DFT results

orthorhombic Cu₅CsSe₃ in Pmma, No. 51, (100) facet, 19.8 Å thick layer by hybrid DFT (HSE06) => conduction band minimum below the vacuum level 3.94 eV
tetragonal NpAs₂ in P4/nmm, No. 129, (100) facet, 9.8 Å thick layer by DFT (LDA) (remark: doubtful: it includes the strain energy of another functional's geometry) => E_surf 1.59 J/m²
tetragonal In₄ZnCa₅ in P4/mmm, No. 123, (110) facet, 8.0 Å thick layer by DFT (LDA) (remark: doubtful: it includes the strain energy of another functional's geometry) => E_surf 0.89 J/m²
rhombohedral Ag₃NO₃Se in R3c, No. 161, Mn(Ag) defect, 1 in every 12 substituted by hybrid DFT (HSE06) (remark: doubtful: the moment doesn't fit the electron count, so bands are partly filled on this k-mesh) => computed width of the largest electronic gap close to EF 1.457 eV, computed E_LUMO − E_HOMO 0.000 eV, net spin magnetization integrated over the cell 4.75 Bohr magnetons, largest local spin magnetic moment μ_spin 4.293 Bohr magnetons
rhombohedral Bi₆AgPt in R3̄, No. 148, Bi(Ag)⁰ defect, 32-atom cell, chemical potentials of the pure elements by revTPSS (remark: doubtful: it includes the strain energy of another functional's geometry) => defect formation energy -0.11 eV
C11b Cr2Al in I4/mmm by HSEsol => DOS within ~0.4 eV of EF 0.466 states/eV per atom
monoclinic GaInS₂Se in Cm, No. 8, (010) facet, 7.6 Å thick layer by DFT (PBEsol) => IP 6.17 eV
HfSnGe2O8 in Imm2 by hybrid DFT (HSE06) => volume per atom 10.8 Å³ per atom
Ca3SeC3 in P-6m2, (11-20) surface, 4.0 Å film by DFT (PBEsol) => E_surf 0.67 J/m²
tetragonal K₂Rb₂OBr₂ in I4/mmm, No. 139, (001) facet, 8.6 Å thick layer by hybrid DFT (HSE06) => computed energy gap 2.31 eV
Ga2B3N3As2 in Cm, Ge substituting for As (3-fold site), 25% Ge by DFT (PBEsol) => DOS within ~0.4 eV of EF 0.073 states/eV per atom
rhombohedral Ga₆PdPtBa₂ in R3̄m, No. 166, (112̄0) facet, 9.8 Å thick layer by DFT (r2SCAN) => ⟨dNN⟩ 2.667 Å, z_max − z_min of the slab's atomic positions 9.070 Å, shortest interatomic distance d_min 2.403 Å
TaMoTe4, sheet by optPBE-vdW => DOS within ~0.4 eV of EF 0.450 states/eV per atom
AgAl4 in C2/m, Si substituting for Al, 1 in 24 by r²SCAN+rVV10+SOC => substitution energy E_sub 0.67 eV
rhombohedral NbRb₃Se₃Te in R3m, No. 160, Nbᵢ⁰ defect, 32-atom cell, chemical potentials of the pure elements by PET-OMat-S (machine-learned potential) => defect formation energy 2.24 eV
monoclinic Zn₇MgO₈ in C2, No. 5, V(O)⁰ defect (site 1 of 4), 32-atom cell, chemical potentials of the pure elements by DFT (PBEsol) => defect formation energy 3.75 eV